Computed values

r2SCAN predicts that dissolved Zr in Ti5Si3 (P63/mcm) (rich limits set by the pure elements or spontaneous vacancies, ignoring other compounds) (remark: this method missed its lab check; this route is in doubt) has an equilibrium activation energy Q for diffusion via Ti vacancies in the Ti-rich limit, measured from its lowest-energy site of 5.78 eV and a Q (V_Ti mechanism, equilibrium, Si-rich, from the most stable site) of 4.48 eV.

optB86b-vdW on r²SCAN geometries predicts that Re impurity in hexagonal B2 Ti1 (#191) (rich limits set by the pure elements or spontaneous vacancies, ignoring other compounds) (remark: the same calculation in r2SCAN missed its lab check; may not be converged with the cell's size; this route is in doubt) has an equilibrium activation energy Q for diffusion via Ti vacancies in the Ti-rich limit, measured from its lowest-energy site of 11.41 eV and a Q (V_Ti mechanism, equilibrium, B-rich, from the most stable site) of 8.12 eV.

r2SCAN gives dissolved Ni in TiSi2 (Cmcm) (rich limits set by the pure elements or spontaneous vacancies, ignoring other compounds) (remark: this method missed its lab check) an equilibrium activation energy Q for diffusion via Ti vacancies in the Ti-rich limit, measured from its lowest-energy site of 10.03 eV, a Q (V_Si mechanism, equilibrium, Ti-rich, from the most stable site) of 1.65 eV, a Q (V_Ti mechanism, equilibrium, Si-rich, from the most stable site) of 6.50 eV and an equilibrium activation energy Q for diffusion via Si vacancies in the Si-rich limit, measured from its lowest-energy site of 2.36 eV.